Computed values

Si (Fd-3m), migration of the In_Si–V_Si pair, diamond-cubic, q=-1
functional: DFT-r2SCAN
remark: In r2SCAN, at the lowest form, the triplet lies only +0.02 eV from the closed shell before it relaxes, and it has a path only in the smaller cell
migration barrier (in all three dimensions): 2.16 eV

ZnO, O migration by the vacancy mechanism, wurtzite, charge +2
functional: DFT-r2SCAN
remark: not checked against measurements
migration barrier (one hop, over the shortest distance, 3.21 Å): 1.53 eV